We ran DFT-r2SCAN on a vacancy–tantalum defect pair (V_Hf–Ta_Hf) in HfZrO₄ (Pc) (ordered mixed crystal) and found that its (3-/-) CTL above the VBM is 0.94 eV.
We ran r2SCAN with HSE06 band edges on Mg vacancy in Mg3ZnO4 (Pm-3m) (in the growth that favours it most) (remark: further charges may be stable) and found that its E_form (E_F at midgap) is 0.59 eV.
When the (100) surface of MgHg2Cd2Se5 (I-4m2) (ending in MgHg2Cd2Se5 over MgHg2Cd2Se5) is calculated with r2SCAN+rVV10, the surface energy is 0.4 J/m^2.
We ran r2SCAN with HSE06 band edges on strontium-site lanthanum (La_Sr) in Ba₂SrWO₆ (C2/m) (remark: further charges may be stable) and found that its luminescence band width at 300 K for capture of a hole by the defect with charge 0 is 0.64 eV.
We ran r2SCAN+rVV10 on NiTeS (P3m1) and found that its lattice strain on going from bulk to free-standing monolayer is -3.4 %, its basal spacing of the crystal is 4.94 Å and its closest interlayer contact distance is 3.23 Å.
When F on O's site in K5Y2Si4O13F (P21/m) (site 2e at 0.72 0.25 0.49) is calculated with DFT-HSE06, the (-/+) CTL above the VBM is 4.78 eV and the (-/+) CTL below the CBM is 1.39 eV.
We ran r2SCAN+rVV10 on a statistically disordered mixed crystal of Mo(S₀.₆₃₃₅Te₀.₃₆₆₅)₂ (P6₃/mmc) and found that its average nearest-neighbor distance d(Mo–S) is 2.41 Å and its average nearest-neighbor distance d(Mo–Te) is 2.71 Å.
When Ag₃Sn₂Si₃P₆ (I4̄3m) is calculated with DFT-r2SCAN, the formation energy relative to the convex hull is 0.0 meV per atom, the cohesive energy is 3.70 eV atom⁻¹, the ρ is 4.90 g/cm^3 and the formation enthalpy with spin-orbit coupling is -0.165 eV atom⁻¹.
When Sr₅W₃O₁₄(001) (Cc) (top layer Sr, then Sr and O, from the bulk band edges) is calculated with DFT-HSE06, the E_vac − E_CBM is 0.8 eV.
We ran DFT-r2SCAN on HoAu₄(121) (I4/m) (top layer HoAu₄, then HoAu₄) and found that its work function Φ is 4.4 eV.
When cubic antiperovskite Ca₃GeO(100) (top layer a half layer of Ca₂O, then CaGe, from the bulk band edges) is calculated with DFT-HSE06 (remark: The ionisation energy lies outside the usual range, so it may be wrong), the E_vac − E_CBM is 1.1 eV.
We ran DFT-HSE06 on O migration by the interstitial mechanism in BN (P63/mmc) (hexagonal, charge 0) and found that its barrier to migration along the (0 0 1) plane is 0.87 eV.